Simulation summary

compound  symmetry  system  functional  remark  result
Zn<sub>2</sub>Mg<sub>2</sub>S<sub>3</sub>Te  P3m1, trigonal  -  HSE06  -  mean atomic volume 23.6 Å³ per atom
ZnAg<sub>2</sub>SiS<sub>2</sub>Se<sub>2</sub>  Fmm2, orthorhombic  -  HSE06  without LO-TO splitting  ω<sub>max</sub>(Γ) 478 cm^-1
Cu<sub>4</sub>AgTa  F-43m, cubic  -  PBEsol  without LO-TO splitting  ω<sub>max</sub>(Γ) 373 cm^-1
AuBGeO<sub>4</sub>  I-4, tetragonal  on the lattice of AgBGeO4  HSE06  -  calculated bandgap 2.07 eV
F  Cmce, orthorhombic  -  PBEsol+D3(BJ)  doubtful: it relaxed to a cell whose proportions differ from the given one's by over 8%  lowest ω<sub>opt</sub>(Γ) (< 0 if imaginary) 58.88 cm^-1
YIn2GaN4  Pm  -  HSE06  -  lowest ω<sub>opt</sub>(Γ) (< 0 if imaginary) 89.56 cm^-1
NaClF<sub>2</sub>  P6<sub>3</sub>/mmc, hexagonal  -  PBEsol  -  E<sub>form</sub> -1.66 eV atom⁻¹
InSrClBr<sub>2</sub>  P2<sub>1</sub>/m, monoclinic  -1.2% biaxial strain in the (001) plane  PBEsol  -  mean atomic volume 32.0 Å³ per atom
PtIrNi2Al4  Pmm2  -  MS2  doubtful: the k-mesh, or the interpolation on it, may be too coarse  DOS within ~0.2 eV of E<sub>F</sub> 0.327 states/eV per atom
MgHg2Zn3S6  P3m1  at 1.5 GPa  PBEsol+U  -  calculated lowest direct band-gap energy E<sub>dir</sub> 0.837 eV
Al<sub>4</sub>GaN<sub>2</sub>As<sub>3</sub>  I-4m2, tetragonal  -  HSE06  -  mean atomic volume 16.8 Å³ per atom
RaS  P6<sub>3</sub>/mmc, hexagonal  -  r2SCAN  -  maximum zone-centre vibrational frequency of the computational cell 243.2 cm^-1
Zn<sub>4</sub>Mg<sub>2</sub>Se<sub>3</sub>Te<sub>3</sub>  P3m1, trigonal  -  PET-OMAD-S (machine-learned potential)  -  G<sub>VRH</sub> 18.34 GPa; modulus of elasticity (Hill average) 48.88 GPa; second-order elastic constant C<sub>11</sub> 78.03 GPa; second-order elastic constant C<sub>12</sub> 35.51 GPa; second-order elastic constant C<sub>13</sub> 30.56 GPa; second-order elastic constant C<sub>33</sub> 88.68 GPa
InIr<sub>2</sub>Ta  Fm-3m, cubic  -  PBEsol  -  mean atomic volume 16.3 Å³ per atom
ReSn2S2Se4  P3m1  -  r2SCAN+rVV10  -  mean atomic volume 23.5 Å³ per atom
PbCs<sub>2</sub>H<sub>4</sub>  I4/mmm, tetragonal  -  PBEsol  -  second-order elastic constant C<sub>44</sub> 6.29 GPa; Poisson's ratio ν<sub>H</sub> in the Hill approximation 0.261; aggregate compressional wave velocity V<sub>P</sub> 2.438 km s⁻¹; isotropic aggregate V<sub>S</sub> 1.387 km s⁻¹; Θ<sub>D</sub> (elastic) 161.3 K
Li<sub>3</sub>PSe<sub>3</sub>S  Cm, monoclinic  -  rev-vdW-DF2  -  mean atomic volume 22.2 Å³ per atom
SnBiO2I  I4mm  -  rev-vdW-DF2  -  E<sub>form</sub> -1.32 eV atom⁻¹
Al<sub>2</sub>GaSb<sub>3</sub>  Immm, orthorhombic  -  HSE06  -  DOS within ~0.2 eV of E<sub>F</sub> 0.324 states/eV per atom
AlCuAgIr  F-43m, cubic  -  HISS  -  bulk modulus B<sub>0</sub> 178 GPa
YGaH6  R-3m  -  rVV10  -  mean atomic volume 8.8 Å³ per atom
K2Li2ThO4  C2/m  -0.75% biaxial strain in the (001) plane  M08-SO  -  calculated bandgap 6.74 eV
RbKCd2Sb2  P-3m1, no. 164  -  PET-OMAD-S (machine-learned potential)  without LO-TO splitting  ω<sub>max</sub>(Γ) 167 cm^-1
GaAg<sub>2</sub>BTe<sub>3</sub>Se  P1, triclinic  -  PBEsol  -  mean Te NN distance 2.283 Å
In<sub>4</sub>Cu  Pm-3m, cubic  -  PBEsol  -  mean atomic volume 25.4 Å³ per atom
In<sub>2</sub>LaNaCl<sub>6</sub>  R3, rhombohedral  -  evGW@r2SCAN  -  calculated bandgap 7.51 eV
In<sub>3</sub>Zn<sub>2</sub>AlPt<sub>3</sub>Ba<sub>3</sub>  Cm, monoclinic  -  HSE06  -  calculated bandgap 0.00 eV
AsInO3  Pna21  -  r2SCAN  without LO-TO splitting  ω<sub>max</sub>(Γ) 682 cm^-1
Pd<sub>2</sub>Lu<sub>2</sub>Si  Immm, orthorhombic  -  rev-vdW-DF2  doubtful  DOS within ~0.2 eV of E<sub>F</sub> 0.625 states/eV per atom
ZnCuRbSe<sub>2</sub>  Cmme, orthorhombic  -  HISS  -  electron band mass 0.26 m_e
HfNbNiSi3  Amm2  -  MACE-MPA-0 (machine-learned potential)  -  bulk modulus B<sub>0</sub> 146 GPa
InScY<sub>2</sub>N<sub>4</sub>  Cmmm, orthorhombic  -  PBEsol  -  isotropic aggregate V<sub>S</sub> 4.336 km s⁻¹; Θ<sub>D</sub> (elastic) 605.3 K